Computed values

## W2C (P-31m), interstitial O, most stable site, O next to 4 W and 3 C, O taken from O2 gas
r²SCAN+rVV10 on rescaled r²SCAN geometries results
remark: not checked against measurements
solution energy (without zero-point energy): -0.59 eV
solution energy (with zero-point energy from r2SCAN): -0.54 eV

## AlTa2C (P63/mmc, hexagonal), In(i) center
DFT-r2SCAN results
remark: not checked against measurements; it pushes an atom of Al off its site
solution energy (against bulk In): 2.86 eV

## SnO2 glass, one Ne atom, most stable site in a single supercell, center 2.7 Å from the nearest unperturbed host atom, shortest guest–host distance d(Ne–O) = 2.73 Å
rev-vdW-DF2 on r²SCAN+rVV10 geometries results
remark: not checked against measurements; a learned potential made the glass
solution energy (from the free gas, negative if bound): -0.02 eV

## rhodium aluminide (Pm-3m, cubic), K(Al) center, element-rich limits at μi = μi(pure element) or where a vacancy formation energy reaches zero, other compounds neglected
DFT-r2SCAN results
remark: not checked against measurements
solution energy (Rh-rich, K from bulk K): 3.58 eV
solution energy (Al-rich, K from bulk K): 5.36 eV

## AlOs (Pm-3m, cubic), Hf(Os) center
DFT-r2SCAN results
remark: not checked against measurements
solution energy (against bulk Hf and bulk Os): 0.07 eV

## Ta4N5 (I4/m, tetragonal), Na(Ta) center
DFT-r2SCAN results
remark: not checked against measurements
solution energy (against bulk Na and bulk Ta): 1.46 eV

## MoP (P-6m2), Sc on Mo's site
RPBE on r²SCAN geometries results
remark: not checked against measurements
solution energy (against bulk Sc and bulk Mo): -0.52 eV

## Rh interstitial in a-Zr2Al2O7, for q = 0, averaged over cells with only the lowest-energy site of each counted
DD-PBE0 on r²SCAN geometries results
remark: not checked against measurements; a learned potential made the glass
solution energy (against a free Rh atom): -1.65 eV

## single Y impurity in carbon-doped silicon oxide (SiCOH) with 25% CH2 bridging, for q = 0, averaged over cells with only the lowest-energy site of each counted
HSE06 on r²SCAN geometries results
remark: not checked against measurements; the glass is a bond-switching model
solution energy (against a free Y atom): -2.77 eV

## niobium (Im-3m, cubic), Y(Nb) center
PBEsol on r²SCAN geometries results
remark: not checked against measurements
solution energy (against bulk Y): 1.50 eV

## Mo interstitial in a-ZrSiO4, for q = 0, averaged over cells with only the lowest-energy site of each counted
r²SCAN+rVV10 on r²SCAN geometries results
remark: not checked against measurements; a learned potential made the glass
solution energy (against bulk Mo): 3.38 eV
solution energy (against a free Mo atom): -2.61 eV

## Sb interstitial in a-Ta39Al14N47, inserted into the largest voids, then relaxed, average over sites
PBEsol on r²SCAN geometries results
remark: not checked against measurements; a learned potential made the glass
solution energy (against bulk Sb): 2.18 eV

## extra nickel atom in compacted amorphous SiO2, q = +1, EF = Eg/2 above the VBM, average of the lowest-energy sites of all cells
DFT-r2SCAN results
remark: not checked against measurements; the glass is a bond-switching model
solution energy (against bulk Ni): 2.40 eV
solution energy (against a free Ni atom): -2.19 eV

## titanium monosilicide (Pnma, orthorhombic), Pd(Si) center, element-rich limits at μi = μi(pure element) or where a vacancy formation energy reaches zero, other compounds neglected
DFT-r2SCAN results
remark: not checked against measurements
solution energy (Ti-rich, Pd from bulk Pd): -0.42 eV
solution energy (Si-rich, Pd from bulk Pd): 1.19 eV

## zirconium nitride (Fm-3m, cubic), Re(Zr) center
DFT-r2SCAN results
remark: not checked against measurements
solution energy (against bulk Re and bulk Zr): 4.99 eV

## Au interstitial in a-La2O3, q = -1, EF = Eg/2 above the VBM, average of the lowest-energy sites of all cells
PBEsol on r²SCAN geometries results
remark: not checked against measurements; a learned potential made the glass; the glass settled further in some cells
solution energy (against bulk Au): 1.08 eV
solution energy (against a free Au atom): -2.65 eV

## Sn interstitial in a-Ta2O5, q = +4, EF = Eg/2 above the VBM, average of the lowest-energy sites of all cells
DD-PBE0 on r²SCAN geometries results
remark: not checked against measurements; a learned potential made the glass
solution energy (against a free Sn atom): -4.24 eV

## diniobium nitride (P-31m, trigonal), Sn(N) center, most favorable crystallographically distinct site
DFT-r2SCAN results
remark: not checked against measurements
solution energy (against bulk Sn and N2): 8.96 eV

## Ta2N (P-31m), S trapped at a vacancy of Ta, S next to 5 Ta and 1 N, host N displaced off the lattice sites, including the vacancy's formation, S taken from H2S with release of H2, removed Ta referred to the pure element
r²SCAN+rVV10 on rescaled r²SCAN geometries results
remark: not checked against measurements
solution energy (without zero-point energy): 2.45 eV
solution energy (with zero-point energy from r2SCAN): 2.38 eV

## hafnium (P63/mmc, hexagonal), F(i) center, most favorable position, F 6-fold coordinated by Hf, with respect to F in gaseous F2
r²SCAN+rVV10 on rescaled r²SCAN geometries results
remark: not checked against measurements
solution energy (without zero-point energy): -4.02 eV
solution energy (with zero-point energy from r2SCAN): -4.01 eV

## P interstitial in a-TiB2, inserted into the largest voids, then relaxed, average over sites
PBEsol on r²SCAN geometries results
remark: not checked against measurements; a learned potential made the glass; the glass settled further at some sites; an estimate, as the glass settled further at some sites
solution energy (against bulk P): -0.23 eV

## B interstitial in a-Ru80P20, inserted into the largest voids, then relaxed, average over sites
DFT-r2SCAN results
remark: not checked against measurements; a learned potential made the glass
solution energy (against bulk B): -0.48 eV

## Ti2N (P42/mnm), P trapped at a vacancy of Ti, P next to 5 Ti and 1 N, host N displaced off the lattice sites, including the vacancy's formation, P taken from P2 gas, removed Ti referred to the pure element
RPBE on rescaled r²SCAN geometries results
remark: not checked against measurements
solution energy (without zero-point energy): 2.23 eV
solution energy (with zero-point energy from r2SCAN): 2.27 eV

## tungsten carbide (P-6m2, hexagonal), Pd(i) center
RPBE on r²SCAN geometries results
remark: not checked against measurements
solution energy (against bulk Pd): 11.17 eV

## amorphous Ta3N5, one Ar atom, at one cell's lowest site, centred 0.3 Å from the nearest atom of the undisturbed glass, closest contact Ar to Ta 2.81 Å
r²SCAN on r²SCAN+rVV10 geometries results
remark: not checked against measurements; a learned potential made the glass; bonds of the glass change
solution energy (from the free gas, negative if bound): 2.18 eV

## nickel monosilicide (Pnma, orthorhombic), Br bound to the Ni vacancy, 5 Ni and 3 Si neighbouring Br, after migration of one Si from its own sublattice to that of Ni, energy to create the vacancy included, Br supplied by HBr liberating H2, Ni removed to a pure Ni reservoir
r²SCAN+rVV10 on rescaled r²SCAN geometries results
remark: not checked against measurements
solution energy (without zero-point energy): 5.94 eV
solution energy (with zero-point energy from r2SCAN): 5.95 eV

## extra Ni atom in organosilicate low-k glass (SiCOH) with one methyl group bonded to each Si, q = -1, EF = Eg/2 above the VBM, average of the lowest-energy sites of all cells
HSE06 on r²SCAN geometries results
remark: not checked against measurements; the glass is a bond-switching model
solution energy (against a free Ni atom): 0.91 eV

## H-free amorphous silicon oxycarbide (9% C) with one extra Ge atom, for q = 0, averaged over cells with only the lowest-energy site of each counted
PBEsol on r²SCAN geometries results
remark: not checked against measurements; the glass is a bond-switching model
solution energy (against bulk Ge): 1.50 eV
solution energy (against a free Ge atom): -2.65 eV

## Sn interstitial in a-TiO2, q = +4, EF = Eg/2 above the VBM, average of the lowest-energy sites of all cells
PBEsol on r²SCAN geometries results
remark: not checked against measurements; a learned potential made the glass
solution energy (against bulk Sn): -2.88 eV
solution energy (against a free Sn atom): -6.44 eV

## Co interstitial in a-Nb2O5, q = +3, EF = Eg/2 above the VBM, average of the lowest-energy sites of all cells
DD-PBE0 on r²SCAN geometries results
remark: not checked against measurements; a learned potential made the glass; the glass settled further in some cells
solution energy (against a free Co atom): -5.76 eV

## amorphous La2Si2O7, one Kr atom, at one cell's lowest site, centred 2.86 Å from the nearest atom of the undisturbed glass, closest contact Kr to O 3.01 Å
r²SCAN+rVV10 results
remark: not checked against measurements; a learned potential made the glass
solution energy (from the free gas, negative if bound): -0.03 eV
zero-point correction to the solution energy: 0.02 eV

## hafnium nitride (Fm-3m, cubic), Br(i) center, lowest-energy site, kick-out configuration with Br on the N site, Br coordinated by 4 N and 6 Hf, host N displaced from lattice sites, Br from HBr releasing H2
DFT-r2SCAN results
remark: not checked against measurements; the small cell strains the interstitial, raising its energy
solution energy (without zero-point energy): 10.59 eV
solution energy (with zero-point energy): 10.61 eV